Computed values

formula, space group, functional, result
PtW, Amm2, DFT (r2SCAN), intraband plasma frequency 2.98 eV; r.m.s. Fermi speed 2.88 ×10⁵ m/s; ρ0 × λ 18.4 ×10⁻¹⁶ Ω m²; min. plasma freq. 2.71 eV; max. plasma freq. 3.40 eV; electrical resistivity times electron mean free path (ρ·λ) for transport along the best axis 15.0 ×10⁻¹⁶ Ω m²
Cu₇Zn, Fm-3m, DFT (r2SCAN), intraband plasma frequency 8.54 eV; r.m.s. Fermi speed 10.7 ×10⁵ m/s; ρ0 × λ 7.43 ×10⁻¹⁶ Ω m²
Cu₂La₂Sc, P4/mbm, DFT (r2SCAN), intraband plasma frequency 2.84 eV; r.m.s. Fermi speed 2.73 ×10⁵ m/s; ρ0 × λ 17.7 ×10⁻¹⁶ Ω m²; min. plasma freq. 2.77 eV; max. plasma freq. 2.98 eV; electrical resistivity times electron mean free path (ρ·λ) for transport along the best axis 15.5 ×10⁻¹⁶ Ω m²
Mg2Ni3Sb, R-3m, DFT (r2SCAN), intraband plasma frequency 4.69 eV; r.m.s. Fermi speed 4.83 ×10⁵ m/s; ρ0 × λ 12.0 ×10⁻¹⁶ Ω m²; min. plasma freq. 3.36 eV; max. plasma freq. 6.59 eV; electrical resistivity times electron mean free path (ρ·λ) for transport along the best axis 6.71 ×10⁻¹⁶ Ω m²
Co₂GaRhSc₄, R-3m, DFT (r2SCAN), intraband plasma frequency 1.30 eV; r.m.s. Fermi speed 2.12 ×10⁵ m/s; ρ0 × λ 66.1 ×10⁻¹⁶ Ω m²; min. plasma freq. 0.44 eV; max. plasma freq. 1.57 eV; electrical resistivity times electron mean free path (ρ·λ) for transport along the best axis 46.0 ×10⁻¹⁶ Ω m²
AlCaGa, P6₃mc, DFT (r2SCAN), intraband plasma frequency 2.11 eV; r.m.s. Fermi speed 5.93 ×10⁵ m/s; ρ0 × λ 68.1 ×10⁻¹⁶ Ω m²; min. plasma freq. 1.57 eV; max. plasma freq. 2.34 eV; electrical resistivity times electron mean free path (ρ·λ) for transport along the best axis 57.2 ×10⁻¹⁶ Ω m²
AlGeZr₄, I422, DFT (r2SCAN), intraband plasma frequency 3.17 eV; r.m.s. Fermi speed 3.22 ×10⁵ m/s; ρ0 × λ 16.5 ×10⁻¹⁶ Ω m²; min. plasma freq. 3.14 eV; max. plasma freq. 3.25 eV; electrical resistivity times electron mean free path (ρ·λ) for transport along the best axis 16.5 ×10⁻¹⁶ Ω m²
Rb2RhCl6, Fm-3m, r2SCAN+rVV10, intraband plasma frequency 1.24 eV; r.m.s. Fermi speed 1.45 ×10⁵ m/s; ρ0 × λ 47.2 ×10⁻¹⁶ Ω m²; transport spin polarization -100 %
Cu₂PdPt, R3m, DFT (r2SCAN), intraband plasma frequency 6.61 eV; r.m.s. Fermi speed 7.37 ×10⁵ m/s; ρ0 × λ 8.62 ×10⁻¹⁶ Ω m²; min. plasma freq. 4.90 eV; max. plasma freq. 7.31 eV; electrical resistivity times electron mean free path (ρ·λ) for transport along the best axis 7.01 ×10⁻¹⁶ Ω m²
AuPt₆Zn, P4/mmm, DFT (r2SCAN), intraband plasma frequency 5.52 eV; r.m.s. Fermi speed 4.53 ×10⁵ m/s; ρ0 × λ 8.14 ×10⁻¹⁶ Ω m²; min. plasma freq. 5.51 eV; max. plasma freq. 5.54 eV; electrical resistivity times electron mean free path (ρ·λ) for transport along the best axis 8.11 ×10⁻¹⁶ Ω m²
BaGe₂Rh₂, Fddd, DFT (r2SCAN), intraband plasma frequency 3.13 eV; r.m.s. Fermi speed 3.94 ×10⁵ m/s; ρ0 × λ 21.2 ×10⁻¹⁶ Ω m²; min. plasma freq. 2.52 eV; max. plasma freq. 3.49 eV; electrical resistivity times electron mean free path (ρ·λ) for transport along the best axis 17.8 ×10⁻¹⁶ Ω m²
Ge₂Hf₆Ni, P-62m, DFT (r2SCAN), intraband plasma frequency 3.52 eV; r.m.s. Fermi speed 3.52 ×10⁵ m/s; ρ0 × λ 14.4 ×10⁻¹⁶ Ω m²; min. plasma freq. 2.12 eV; max. plasma freq. 5.32 eV; electrical resistivity times electron mean free path (ρ·λ) for transport along the best axis 6.45 ×10⁻¹⁶ Ω m²
Au₆CaLa₂, P6/mmm, DFT (r2SCAN), intraband plasma frequency 4.53 eV; r.m.s. Fermi speed 5.41 ×10⁵ m/s; ρ0 × λ 14.3 ×10⁻¹⁶ Ω m²; min. plasma freq. 3.57 eV; max. plasma freq. 4.94 eV; electrical resistivity times electron mean free path (ρ·λ) for transport along the best axis 12.8 ×10⁻¹⁶ Ω m²
HfTa4Nb2, Ama2, DFT (r2SCAN), intraband plasma frequency 2.34 eV; r.m.s. Fermi speed 2.48 ×10⁵ m/s; ρ0 × λ 24.0 ×10⁻¹⁶ Ω m²; min. plasma freq. 2.10 eV; max. plasma freq. 2.73 eV; electrical resistivity times electron mean free path (ρ·λ) for transport along the best axis 18.4 ×10⁻¹⁶ Ω m²
Sc5MoRu6, Immm, DFT (r2SCAN), intraband plasma frequency 5.20 eV; r.m.s. Fermi speed 6.18 ×10⁵ m/s; ρ0 × λ 12.0 ×10⁻¹⁶ Ω m²; min. plasma freq. 4.82 eV; max. plasma freq. 5.75 eV; electrical resistivity times electron mean free path (ρ·λ) for transport along the best axis 10.2 ×10⁻¹⁶ Ω m²
Cu₂PdY₂, C2/m, DFT (r2SCAN), intraband plasma frequency 3.62 eV; r.m.s. Fermi speed 4.01 ×10⁵ m/s; ρ0 × λ 16.4 ×10⁻¹⁶ Ω m²; min. plasma freq. 3.16 eV; max. plasma freq. 4.13 eV; electrical resistivity times electron mean free path (ρ·λ) for transport along the best axis 13.4 ×10⁻¹⁶ Ω m²
Ag₂LaPt, Cmcm, DFT (r2SCAN), intraband plasma frequency 3.78 eV; r.m.s. Fermi speed 5.63 ×10⁵ m/s; ρ0 × λ 20.7 ×10⁻¹⁶ Ω m²; min. plasma freq. 2.27 eV; max. plasma freq. 4.71 eV; electrical resistivity times electron mean free path (ρ·λ) for transport along the best axis 14.6 ×10⁻¹⁶ Ω m²
H₅La₂Rh₂, Imma, DFT (r2SCAN), intraband plasma frequency 4.83 eV; r.m.s. Fermi speed 5.68 ×10⁵ m/s; ρ0 × λ 12.6 ×10⁻¹⁶ Ω m²; min. plasma freq. 4.70 eV; max. plasma freq. 4.92 eV; electrical resistivity times electron mean free path (ρ·λ) for transport along the best axis 12.0 ×10⁻¹⁶ Ω m²
SrPd3In3, P63/m, DFT (r2SCAN), intraband plasma frequency 3.66 eV; r.m.s. Fermi speed 6.84 ×10⁵ m/s; ρ0 × λ 26.7 ×10⁻¹⁶ Ω m²; min. plasma freq. 2.39 eV; max. plasma freq. 5.37 eV; electrical resistivity times electron mean free path (ρ·λ) for transport along the best axis 13.5 ×10⁻¹⁶ Ω m²
AlMg₃Pt₄, P4/mmm, DFT (r2SCAN), intraband plasma frequency 6.02 eV; r.m.s. Fermi speed 8.57 ×10⁵ m/s; ρ0 × λ 13.6 ×10⁻¹⁶ Ω m²; min. plasma freq. 5.99 eV; max. plasma freq. 6.10 eV; electrical resistivity times electron mean free path (ρ·λ) for transport along the best axis 13.0 ×10⁻¹⁶ Ω m²
HfNa₂SnTe₄, P2/m, r2SCAN+rVV10, intraband plasma frequency 0.34 eV; r.m.s. Fermi speed 2.07 ×10⁵ m/s; ρ0 × λ 956 ×10⁻¹⁶ Ω m²; min. plasma freq. 0.15 eV; max. plasma freq. 0.42 eV; electrical resistivity times electron mean free path (ρ·λ) for transport along the best axis 614 ×10⁻¹⁶ Ω m²
Ga₅SnSr₂, Cmcm, DFT (r2SCAN), intraband plasma frequency 2.98 eV; r.m.s. Fermi speed 5.17 ×10⁵ m/s; ρ0 × λ 31.5 ×10⁻¹⁶ Ω m²; min. plasma freq. 2.54 eV; max. plasma freq. 3.70 eV; electrical resistivity times electron mean free path (ρ·λ) for transport along the best axis 22.0 ×10⁻¹⁶ Ω m²
Pd4Ag3Au2, C2/m, DFT (r2SCAN), intraband plasma frequency 5.17 eV; r.m.s. Fermi speed 7.33 ×10⁵ m/s; ρ0 × λ 14.1 ×10⁻¹⁶ Ω m²; min. plasma freq. 4.81 eV; max. plasma freq. 5.43 eV; electrical resistivity times electron mean free path (ρ·λ) for transport along the best axis 12.7 ×10⁻¹⁶ Ω m²
ZrMoCr, Imma, DFT (r2SCAN), intraband plasma frequency 2.46 eV; r.m.s. Fermi speed 2.72 ×10⁵ m/s; ρ0 × λ 25.1 ×10⁻¹⁶ Ω m²; min. plasma freq. 1.86 eV; max. plasma freq. 2.99 eV; electrical resistivity times electron mean free path (ρ·λ) for transport along the best axis 20.1 ×10⁻¹⁶ Ω m²